Q: What does r²SCAN shifted to the HSE06 gap give for Gd2ZnPo2O6(SO4)2 in P-1?
A: The zero-frequency electronic refractive index is 1.87, the optical permittivity ε_opt is 3.49, the real part of the complex refractive index at 589 nm is 1.90, the Δn(λ → ∞) is 0.082, the double refraction for 589 nm light is 0.092 and the Abbe number is 44.

Q: What does DFT-r2SCAN give for KBi3O4Cl2 in Amm2?
A: The Bi–O nearest-neighbor distance is 2.20 angstrom, the K–O nearest-neighbor distance is 2.68 angstrom and the K–Cl nearest-neighbor distance is 3.18 angstrom.

Task: estimate the DFT-r2SCAN result for YFePd6 in P4/mmm.
Answer: G 55.8 GPa, Young's modulus (Y) 150 GPa, Poisson coefficient 0.34, density 10.3 g/cc, bulk modulus under hydrostatic loading 156 GPa and Ranganathan–Ostoja-Starzewski anisotropy index 0.91

Q: What does r²SCAN+rVV10 give for BaSr2PbI8 in P2/m?
A: The centre of gravity of the occupied I 5p states with respect to the top of the valence band is -1.23 eV.

Task: estimate the r²SCAN+U+rVV10 shifted to the HSE06 gap result for RbCo2ScBr8 in C2/m.
Answer: E_onset (direct absorption, α = 1/μm) 3.66 eV, calculated blueshift of the absorption onset from the bandgap 0.09 eV, E_onset (direct absorption, α = 10/μm) 4.11 eV, direct absorption coefficient at 589 nm 0.00 per μm and ideal PCE at 0.5 μm absorber thickness (direct transitions only) 0.6 %

Task: estimate the DFT-r2SCAN result for Zr6ZnGa in Pm-3.
Answer: lightness (L*) 83, a* coordinate in CIELAB color space 3, color parameter b* -1 and chroma in the CIE L*a*b* colour space 3

Task: estimate the DFT-r2SCAN result for ScZr3In4 in P4/mmm.
Answer: mean net atomic charge of Sc from Bader analysis 1.23 e, mean net atomic charge of Zr from Bader analysis 0.87 e and mean net atomic charge of In from Bader analysis -0.96 e

Q: What does DFT-HSE06 give for K3Ac2NpSe6 in C2/m?
A: The calculated direct band gap is 2.58 eV.